DFT results

## RuPt (P-3m1)
MS-B86bl results
density of states within about 0.2 eV of the Fermi level: 1.266 states/eV per atom
mean Fermi velocity: 3.967 10⁵ m/s